DFT results

rev-vdW-DF2 gives F at a subsurface interstitial site of Si-terminated TaSi₂(101̄2) (F adlayer at 4.9 at./nm² (5 at./cell), most weakly held atom buried at its energetically preferred site no more than 2.15 Å down, rest of the layer still on the surface) (remark: this method missed its lab check on pure metals; a host atom moved far off its site) an energy relative to F on the surface of 3.32 eV.